Calculated properties

r²SCAN run on B₂BaO₈Si₂ (space group P3̄, no. 147) finished: computed minimum direct energy gap = 5.88 eV
HSE06 with spin-orbit coupling where it matters, averaged at 300 K run on WMoS4 (space group P-6m2) finished: avg. m_h* at the HSE06 level = 0.59 mₑ